First-principles data

[PET-OMat-S (machine-learned potential)] Y4AsN3 (Pm-3m) (remark: doubtful: the cell and its end members may not have kept one structure): energy of mixing from YN and YAs in the Fm-3m structure = 397.8 meV/atom